Calculated properties

1. CaV2O5 in P21/m, Cd substituting for V, 1 in 8: r2SCAN energy of substitution 4.84 eV
2. AgTeCl5F in I4mm, No. 107: PBEsol ΔEf -0.72 eV per atom
3. TiSi4C5 in Cm, No. 8, substitutional B impurity at the Si site (site 4 of 4), substituted fraction x = 1/12: r2SCAN energy of substitution 2.94 eV
4. ordered Mg0.4Zn0.6Se0.8Te0.2 (11-20) in R3m, No. 160, 4.1 Å thick film: HSEsol+SOC calculated Eg^dir 3.353 eV